Computed values

At the PBEsol on HSE06 geometries level, a C vacancy defect adjacent to a Mg-for-Si substitution in 4H-SiC (space group P63mc) (4H polytype, charge -1, spin 1/2, on the hexagonal site of C and the quasi-cubic site of Si, about Cs symmetry, nucleus: C with 4 Si at 1.87 to 1.90 Å, 4.88 Å from the atom with the most spin, mean of 2 alike) shows an isotropic ¹³C hyperfine coupling a of 18.3 MHz, an axial ¹³C hyperfine coupling b (A∥ = a + 2b) of 2.54 MHz and a net spin on the atom (in its Voronoi cell) of 0.029 electrons.